Calculated properties

DFT (PBEsol) gives SnPb2ZnSeTe3 (Pm) a transverse speed of sound in a polycrystal of 1.565 km/s and an elastic Debye temperature of 166.0 K.